Simulation summary

BaCu$_{2}$Se$_{2}$(001) on top of RbErO$_{2}$(10$\bar{1}$4) / r²SCAN+rVV10 / W$_{sep}$: 1.03 J/m² / minimum distance across the interface d$_{min}$: 1.89 angstrom / interface dipole potential step ΔV: 2.53 eV
thallium bismuth telluride (10$\bar{1}$1) on top of zinc diarsenide (010) / r²SCAN+rVV10 / W$_{sep}$: 0.578 J/m² / minimum distance across the interface d$_{min}$: 2.61 angstrom / interface dipole potential step ΔV: -0.841 eV
magnesium(10$\bar{1}$1) on top of barium germanate (001) / r²SCAN+rVV10 (remark: this method failed a lab check: work of separation) / W$_{sep}$: 0.736 J/m²
Pm-3m VIr3(100) on P4/nmm BiOCl(001) / r²SCAN+rVV10 (remark: this method failed a lab check: work of separation) / W$_{sep}$: 1.11 J/m²
Ru$_{2}$Si(001) on top of CaNb$_{2}$O$_{4}$(010) / r²SCAN+rVV10 (remark: this method failed a lab check: work of separation) / W$_{sep}$: 1.27 J/m²
RbYS$_{2}$(10$\bar{1}$4) on top of titanium cobalt antimonide (110) / r²SCAN+rVV10 / W$_{sep}$: 0.837 J/m² / minimum distance across the interface d$_{min}$: 2.42 angstrom / interface dipole potential step ΔV: -1.37 eV
CdZnTe$_{2}$(100) [zincblende (110)] on top of copper indium sulfide (110) / r²SCAN+rVV10 / W$_{sep}$: 0.435 J/m² / minimum distance across the interface d$_{min}$: 2.59 angstrom / interface dipole potential step ΔV: -0.456 eV
lead sulfide (100) on top of Pb$_{2}$OClF(001), lattice match 2 / r²SCAN+rVV10 / W$_{sep}$: 0.429 J/m² / minimum distance across the interface d$_{min}$: 2.36 angstrom / interface dipole potential step ΔV: -0.308 eV
I-42d CuAlS2(101) on R-3 CaPtF6(01-12) / r²SCAN+rVV10 / W$_{sep}$: 0.766 J/m² / minimum distance across the interface d$_{min}$: 1.74 angstrom / interface dipole potential step ΔV: 0.113 eV
indium monotelluride (100) on top of monoclinic molybdenum ditelluride (001) / r²SCAN+rVV10 / W$_{sep}$: 0.354 J/m² / minimum distance across the interface d$_{min}$: 3.28 angstrom / CPD: -0.414 eV
indium monoselenide (0001) (P6$_{3}$/mmc) on top of rubidium hexachloroplumbate (111) / r²SCAN+rVV10 / W$_{sep}$: 0.222 J/m² / minimum distance across the interface d$_{min}$: 3.53 angstrom / interface dipole potential step ΔV: -0.206 eV
AlTi$_{4}$N$_{3}$(0001) on top of BiCuS$_{2}$(001) / r²SCAN+rVV10 (remark: this method failed a lab check: work of separation) / W$_{sep}$: 3.38 J/m²
barium oxide (100) on top of potassium zinc fluoride (100) / r²SCAN+rVV10 / W$_{sep}$: 2.31 J/m² / minimum distance across the interface d$_{min}$: 1.97 angstrom / interface dipole potential step ΔV: -2.10 eV
tantalum(100) on top of monoclinic bismuth vanadate (010) / r²SCAN+rVV10 (remark: this method failed a lab check: work of separation) / W$_{sep}$: 3.40 J/m²
Pt$_{2}$Ge$_{3}$(100) on top of diplatinum silicide (101) / r²SCAN+rVV10 / W$_{sep}$: 2.52 J/m² / minimum distance across the interface d$_{min}$: 2.43 angstrom / CPD: -0.412 eV
cesium(100) on top of yttrium monoselenide (100) / r²SCAN+rVV10 / W$_{sep}$: 0.282 J/m² / minimum distance across the interface d$_{min}$: 3.57 angstrom / CPD: -0.653 eV